Q: What does r2SCAN+rVV10 give for CaInP (P4/nmm)?
A: The formation energy is -0.88 eV/atom.

Task: estimate the r2SCAN result for Sm3TiSb5 (P63/mcm).
Answer: density 7.78 g/cm³, energy above competing phases 58 meV/atom and states at Fermi level 0.35 per eV per atom

Q: What does r2SCAN+U give for Fe5O(PO4)3 (P21/m)?
A: The largest atomic moment is 3.90 μB, the magnetisation is 0.00 T and the lead of parallel spins over the best other order is -18 meV per magnetic atom.

Task: estimate the r2SCAN result for a (310) slab of Pd6Si (Cmcm).
Answer: work function 4.96 eV

Task: estimate the HSE06 result for Ag2SnSeS2 (Cc).
Answer: volume 25.9 Å³/atom

Q: What does r2SCAN+rVV10 give for orthorhombic InS (Pnnm)?
A: The lattice thermal conductivity in its best direction at 300 K by the Boltzmann equation in r2SCAN is 8.44 W/(m K).

Task: estimate the r2SCAN result for SrTeO3 (R-3).
Answer: density 4.38 g/cm³, energy above competing phases 24 meV/atom and cohesive energy 4.60 eV/atom
Measurements on SrTeO3 (phase not stated) find a density of 4.82 g/cm³.

Task: estimate the r2SCAN with the coupling to phonons result for Zr4MoC4 (I4/m).
Answer: Sommerfeld coefficient γ in r2SCAN 12.33 mJ/(mol K²)

Q: What does HSE06 give for EuAl2S4 (Cccm)?
A: The theoretical band gap is 3.19 eV.

Q: What does r2SCAN, with independent particles give for BaTbSb (I4/mmm)?
A: The film's extinction coefficient k at 193 nm is 1.92, the film's refractive index n at 193 nm is 1.19 and the thickness for an optical density of 3 at 193 nm is 58 nm.

Task: estimate the the Bethe-Salpeter equation for an X-ray absorption spectrum (on r2SCAN's bands) result for Ba3SrCa2W2O12 (Pm) (remark: at one of O's 8 sites).
Answer: cross-section at the first peak of the O K edge by the Bethe-Salpeter equation 1.68 Mb

Task: estimate the r2SCAN result for a (100) slab of Mn3Cu5 (Cmmm).
Answer: surface energy 1.85 J/m2